{"formula": "PbSr2RhO5", "sg": "Immm", "xc": "HSE06", "remark": "doubtful: it includes the strain energy of another functional's geometry", "formation energy per atom [eV/atom]": -1.72}